Simulation summary

## a Si dangling bond (backed by two Ge and one Si) with P in place of the Si near the interface of HfO2/SiO2 on Si0.75Ge0.25(001) strained to Si, 0.6 Å into the Si0.75Ge0.25 from interface 4, the lower (001) face of Si0.75Ge0.25 against SiO2
HISS results
remark: one site in one model; shallow levels aren't counted
stable charge state across the Si0.75Ge0.25 band gap: 0.00 e